Formula; System; Theory; Remark; ¹⁷O C_Q [MHz]; Electric-field-gradient (EFG) asymmetry η
amorphous InGaZnO4 cooled from the melt at 270 K/ps; O atom (bonded to 1 Ga and 2 Zn at 1.84 to 1.97 Å), defect-free quenched configuration #2; r2SCAN; "such values missed their lab check; a learned potential made the glass; the sign means little, as η is near 1"; 3.52; 0.92